{"formula": "orthorhombic ZrMnP(001) surface", "sg": "Pnma", "case": "top layer Zr, then P", "xc": "r²SCAN", "moment within spheres of topmost atoms (Mn) [μB]": 3.47}
{"formula": "LaAgAs2", "sg": "Pbcm", "case": "(100) surface, ending in LaAs over Ag", "xc": "r²SCAN", "tensile surface stress averaged over directions [N/m]": 0.0}
{"formula": "Zn(BF4)2", "sg": "C2/c", "case": "(010) surface, ending in 2 F over 2 B (out of B2F4), 4 F (out of B2F4), 2 F and Zn", "xc": "r2SCAN+rVV10", "surface energy [J/m2]": 0.16}
{"formula": "rhombohedral GeSb2Se4(0001) surface", "sg": "R-3m", "case": "top layer Se, then Sb, from the bulk band edges", "xc": "r2SCAN+rVV10", "ionization energy [eV]": 4.99}
{"formula": "Sr3BiP", "sg": "Pnma", "case": "(001) surface, ending in 2 Sr over Sr, from the bulk band edges", "xc": "r2SCAN+rVV10", "electron affinity [eV]": 1.99}
{"formula": "Y3SnC", "sg": "Pm-3m", "case": "(100) surface, ending in Y2C over YSn", "xc": "r²SCAN", "work function [eV]": 3.33}
{"formula": "Mn3CrS6", "sg": "R-3", "case": "(0001) surface, ending in half a plane of Cr over 3 S", "xc": "r²SCAN", "work function [eV]": 4.60}
{"formula": "bixbyite In2O3", "case": "migration of the Ge interstitial, +2 charge state", "xc": "r²SCAN", "remark": "this method missed its lab check", "migration barrier (in all three dimensions) [eV]": 0.93}
{"formula": "orthorhombic YRuB2(001) surface", "sg": "Pnma", "case": "top layer Ru, then Y", "xc": "r²SCAN", "surface energy [J/m2]": 2.48}
{"formula": "α-GeTe", "case": "Te_i defect, at the defect's most favorable μ limit", "xc": "r2SCAN+rVV10 with HSE06 band edges", "formation energy with Fermi level at valence band top (charge 0) [eV]": 2.92, "formation energy with Fermi level at valence band top (charge -1) [eV]": 4.04}
{"formula": "hexagonal Zr5GeSb3(0001) surface", "sg": "P63/mcm", "case": "top layer half a layer of Zr2Ge, then Zr3Sb3", "xc": "r²SCAN", "outer atoms move out from slab middle (Zr) [Å]": -0.21, "outer atoms move out from slab middle (Ge) [Å]": -0.13}
{"formula": "rhombohedral CdGa2I6", "sg": "R3", "xc": "r2SCAN+rVV10", "calculated band gap [eV]": 2.06}